First-principles data

Crystal & Case & Method & Remark & Initial-state O 1s binding-energy shift (relative to its element's mean in the defect-free film) [eV] & Initial-state O 1s binding-energy shift (relative to the same atom without the defect) [eV] \\
\hline
amorphous InGaZnO4 (cooled at 270 K/ps) & O atom (bonded to 1 Ga and 3 Zn; to 1 Ga and 2 Zn without the defect; 2.74 Å from the defect) at interstitial H (charge -1; as H on metal; nearest metals Zn at 1.6 Å, Zn at 1.8 Å, In at 2.7 Å, Zn at 3.2 Å and Zn at 3.6 Å) & r2SCAN & not checked against measurements; a learned potential made the glass; the structure isn't a minimum in HSE06; usually not the lowest form at this charge; without the cell's charged background, about 0.2 eV higher per unit of positive charge; with the core hole its sign may differ & 0.06 & -0.11 \\